DFT results

r2SCAN+rVV10 run on Al₂Si₄O₁₀(O₂) (#2) finished: E_form = -2.9 eV per atom
r2SCAN run on MgBe₂ (#191) finished: E_form = 0.3 eV per atom